crystal; space group; system; theory; Eb^exc of the direct-exciton ground state [eV]; optical gap (lowest bright exciton) [eV]; n at 589 nm including e–h interaction
C₄H₂₀B₄Cl₂N₂O₆; P1̄, No. 2; at 1 GPa; HSE06+BSE; 2.293; 3.691; 1.706